Computed values

According to r²SCAN, a (10-10)-oriented surface of As1 Rh1 Zr1 in P-62m (d_slab = 17.2 Å) has a theoretical band gap of 0.00 eV. According to HSE, the (110) surface of La3Zn2Al in P4/mmm (13.0 Å film) has a theoretical band gap of 0.00 eV. According to DFT-LDA, a 2D form of Br1 Cl2 Tl1 in Cm (2 layers thick) has a theoretical band gap of 1.80 eV. According to GGA-PBEsol, a (100)-oriented surface of As2 In1 Sr2 in Cmc21 (d_slab = 4.3 Å) has a theoretical band gap of 0.00 eV.